According to SevenNet-l3i5 (machine-learned potential), PtCo$_{2}$NiSi$_{8}$ [R3m] (remark: without LO-TO splitting) has a highest optical phonon frequency at Γ of 425 cm-1. At the rev-vdW-DF2 level, PtTe2 [P-3m1] (remark: without LO-TO splitting) shows a highest optical phonon frequency at Γ of 165 cm-1.